Simulation summary

[HISS] interstitial H in non-crystalline In-Si oxide of metal ratio In:Si = 5:1, sample #5 (155 atoms), Fermi level at the CBM, relative to ½H2 (remark: a learned potential made the glass; not checked against measurements): formation energy of the most favorable site in the +1 charge state = -0.80 eV, ΔEf(q = -1) at the lowest-energy site, with q = -1 limited to the hydride = 0.94 eV, ΔEf of OH adjacent to two trapped electrons at its lowest-energy site (q = -1) = -0.32 eV
[HISS] interstitial H in amorphous In-Al-Zn oxide (In:Al:Zn = 3:1:2), mean over samples, Fermi level at the conduction band minimum, against ½H2 (remark: a learned potential made the glass; not checked against measurements): formation energy of the most favorable site in the +1 charge state = -0.82 eV, ΔEf(q = -1) at the lowest-energy site, with q = -1 limited to the hydride = 0.32 eV
[HISS] an O vacancy in amorphous In2O3, 180-atom sample no. 3, Fermi level at the conduction band minimum, against ½O2 (remark: a learned potential made the glass; not checked against measurements): formation energy of the most favorable site in the +2 charge state = 2.24 eV
[DD-PBE0] interstitial H in non-crystalline In-Sn oxide of metal ratio In:Sn = 5:1, sample #4 (155 atoms), Fermi level at the CBM, relative to ½H2 (remark: a learned potential made the glass; not checked against measurements; includes a lasting rearrangement of the glass): ΔEf of OH adjacent to two trapped electrons at its lowest-energy site (q = -1) = -0.36 eV
[DD-PBE0] interstitial H in non-crystalline Ga-Zn oxide of metal ratio Ga:Zn = 2:1, sample #3 (168 atoms), Fermi level at the CBM, relative to ½H2 (remark: a learned potential made the glass; not checked against measurements): ΔEf(q = -1) at the lowest-energy site, with q = -1 limited to the hydride = -0.35 eV
[HSE06 (relaxed in HSE06)] interstitial H in non-crystalline Sn-Zn oxide of metal ratio Sn:Zn = 1:2, sample #3 (154 atoms), Fermi level at the CBM, relative to ½H2 (remark: a learned potential made the glass; not checked against measurements): formation energy of the most favorable site in the +1 charge state = -0.96 eV, ΔEf(q = -1) at the lowest-energy site, with q = -1 limited to the hydride = 0.54 eV
[HISS] interstitial H in non-crystalline Ga-Zn oxide of metal ratio Ga:Zn = 1:2, sample #4 (156 atoms), Fermi level at the CBM, relative to ½H2 (remark: a learned potential made the glass; not checked against measurements): formation energy of the most favorable site in the +1 charge state = -0.49 eV
[DD-PBE0] interstitial H in non-crystalline Sn-Zn oxide of metal ratio Sn:Zn = 1:1, sample #1 (155 atoms), Fermi level at the CBM, relative to ½H2 (remark: a learned potential made the glass; not checked against measurements; includes a lasting rearrangement of the glass): ΔEf of OH adjacent to two trapped electrons at its lowest-energy site (q = -1) = -0.71 eV
[HISS] H interstitial in amorphous In-Ga-Zn-O (In:Ga:Zn = 1:3:2), sample #3 (168 atoms), Fermi level at the CBM, relative to ½H2 (remark: a learned potential made the glass; not checked against measurements; includes a lasting rearrangement of the glass): ΔEf of OH adjacent to two trapped electrons at its lowest-energy site (q = -1) = -0.29 eV
[DD-PBE0] interstitial H in amorphous In-Si oxide (In:Si = 14:1), 152-atom sample no. 5, Fermi level at the conduction band minimum, against ½H2 (remark: a learned potential made the glass; not checked against measurements): formation energy of the most favorable site in the +1 charge state = -1.37 eV, ΔEf(q = -1) at the lowest-energy site, with q = -1 limited to the hydride = 0.96 eV
[HSE] interstitial H in non-crystalline In-Mg oxide of metal ratio In:Mg = 5:1, average over samples, Fermi energy at the conduction band bottom, with respect to ½H2 (remark: a learned potential made the glass; not checked against measurements): formation energy of the most favorable site in the +1 charge state = -1.45 eV, ΔEf(q = -1) at the lowest-energy site, with q = -1 limited to the hydride = 1.12 eV
[r²SCAN] oxygen vacancy in amorphous In–Ga–Zn–O (In:Ga:Zn = 3:1:1), sample #7 (168 atoms), Fermi level at the CBM, relative to ½O2 (remark: a learned potential made the glass; not checked against measurements): formation energy of the most favorable site in the +2 charge state = 1.21 eV